PBEsol gives TiMoGe [R3m] a resistivity–mean free path product in the basal plane of 21.18 10⁻¹⁶ Ω m² and a ρ × λ parallel to the c axis of 23.03 10⁻¹⁶ Ω m².
LDA predicts that fcc Ca [Fm-3m] (-3% biaxial strain in the (001) plane) has a resistivity–mean free path product in the basal plane of 13.11 10⁻¹⁶ Ω m² and a ρ × λ parallel to the c axis of 13.54 10⁻¹⁶ Ω m².
r²SCAN gives Pt₂GeSi [P4/mmm, tetragonal] a resistivity–mean free path product in the basal plane of 8.990 10⁻¹⁶ Ω m² and a ρ × λ parallel to the c axis of 9.411 10⁻¹⁶ Ω m².
PBEsol gives NiAs-type ScTe (uniaxial strain ε = +2.4% along [0001]) a resistivity–mean free path product in the basal plane of 19.43 10⁻¹⁶ Ω m², a ρ × λ parallel to the c axis of 12.38 10⁻¹⁶ Ω m², a strain energy per atom of 2.582 meV/atom and a uniaxial stress (tension positive) of 1.323 GPa.